Within r²SCAN+rVV10, the reaction La-O + NH3 → La-NH2 + H-O of one molecule with one La-O bond in amorphous La2O3 (at one 2.36 Å bond picked as typical, with the attacked La bonded to 6 O, and the leaving O to 4 La at angles of 100°, 120° and 133° to the bond, before the molecule comes) (remark: a learned potential made the glass) is found to have a Bader charge on the attacked La atom of 2.06 e and a leaving O Bader charge of -1.38 e.